| Formula | Space group | System | Theory | Remark | Result |
|---|---|---|---|---|---|
| orthorhombic MoReV2S8 | Pmm2 | neutral sulfur vacancy (next to 2 Mo and 1 V), 24-atom cell, from the pure elements | TM | doubtful: it includes the strain energy of another functional's geometry | E_f 3.0 eV |
| Cu4Ga3AlO8 | P2/m | Ag substituting for Cu (site 1 of 2), 1 in 8 | HSE06 hybrid DFT | doubtful: it includes the strain energy of another functional's geometry | substitution energy 0.8 eV |
| orthorhombic InPd3Ag3Sb | Imm2 | - | r²SCAN+SOC | - | electronic density of states near the Fermi level (within about 0.4 eV) 0.368 states/eV per atom |
| tetragonal FeAlCu2S4 | I-4 | - | HSE06 hybrid DFT | doubtful | calculated bandgap energy 1.1 eV |
| tetragonal Pd2PtBa4 | I-42d | neutral palladium-on-platinum antisite defect, 28-atom cell | DFT-LDA | - | electronic density of states near the Fermi level (within about 0.4 eV) 0.511 states/eV per atom |
| cubic perovskite TaKO3 | - | neutral oxygen interstitial, 40-atom cell, from the pure elements | HSE06 hybrid DFT | doubtful: it includes the strain energy of another functional's geometry | E_f 2.2 eV |
| trigonal FeRbS2O8 | P-3 | - | r2SCAN meta-GGA | not the ground state | a-axis lattice constant 4.877 Å; cell parameter along the c axis 8.304 Å |
| stannite HgCu2GeS4 | - | substitutional calcium on the mercury site, 1 in 4 | PET-OMat-S+D3(BJ) (machine-learned potential) | - | substitution energy -3.5 eV |
| tetragonal GaHg2AgTe4 | I-42m | substitutional antimony on the tellurium site, 1 in 16 | r2SCAN meta-GGA | - | a-axis lattice constant 6.424 Å; cell parameter along the c axis 12.76 Å; average bond length at the dopant site (4 nearest neighbors) 2.698 Å; relative variation of the volume per atom -0.377 % |
| tetragonal RhFeBaP2 | I-4m2 | - | PBEsol+DMFT | - | largest lasting magnetic moment of any d shell in the paramagnetic regime 0.179 Bohr magnetons; largest unscreened (instantaneous) d-shell local moment 1.752 Bohr magnetons; effective mass enhancement 1.214 |
| cubic Ru6Hf2C | Fm-3m | substitutional nitrogen on the carbon site, 1 in 4 | MACE-MPA-0 (machine-learned potential) | - | substitution energy 0.8 eV |
| rhombohedral W6Ti(11-20) slab | R-3 | 17.6 Å film | EAM (force field) | - | E_surf 3.1 J m-2 |